crystal	space group	functional	result
orthorhombic SrCo<sub>2</sub>O<sub>4</sub>	Pnma	r²SCAN	density 6.38 g/cm³; energy relative to the most stable decomposition products 110 meV per atom; cohesive energy 5.01 eV/atom
Pd12ZnSb3	P4/mmm	r²SCAN	magnetic moment 0.00 μB per atom